Computed values

* In2Mg2SrZn2 [R-3m, no. 166], (11-20) surface plane, 4.6 Å thick film: DFT-r2SCAN calculated energy gap 0.00 eV
* CuMo2Ru [P4mm, no. 99], (110) surface plane, 4.5 Å thick film: SOGGA calculated energy gap 0.00 eV
* C3Sc2W2 [C2/m, no. 12], (001) surface plane, 15.5 Å thick film: DFT-HSE06 calculated energy gap 0.00 eV
* AgO4S [I-4, no. 82], (100) surface plane, 8.8 Å thick film: MS-PBEl calculated energy gap 0.00 eV
* S3TaTeW [Cm, no. 8], isolated sheet, N = 2 layers: HSE06+D3(BJ) calculated energy gap 0.00 eV
* HfTiCoIn [P4mm], (110) surface, 8.4 Å film: DFT-r2SCAN (remark: doubtful) calculated energy gap 0.00 eV
* MoV8 [I4/mmm, no. 139]: HISS calculated energy gap 0.00 eV
* AuLa2OP2 [C2/m, no. 12], (110) surface plane, 4.0 Å thick film: HSEsol+SOC calculated energy gap 1.95 eV
* Au2Cu3InSn6 [P-3m1, no. 164], (10-10) surface plane, 3.7 Å thick film: HSE12 calculated energy gap 0.00 eV
* Ag3Cl4Li [I-42m, no. 121]: DFT-HSE06 calculated energy gap 3.43 eV
* CrNb4Si3 [I4/mcm, no. 140], (101) surface plane, 8.8 Å thick film: DFT-HSE06 calculated energy gap 0.00 eV
* CoNi2Ru [R-3m, no. 166], (10-10) surface plane, 4.4 Å thick film: DFT-HSE06 calculated energy gap 0.00 eV
* DyRh2Si2 [I4/mmm, no. 139]: DFT-HSE06 calculated energy gap 0.00 eV
* Co3Nb, (0001) thin film, about 14 Å thick, with iridium in place of the outermost cobalt: HSEsol calculated energy gap 0.00 eV
* RhCu4Al5, (110) film, about 9 Å thick ({310} on the underlying cubic axes), with Co for the outermost Cu: DFT-HSE06 calculated energy gap 0.00 eV
* AuCu4MgZn3 [Fmm2, no. 42]: DFT-HSE06 calculated energy gap 0.00 eV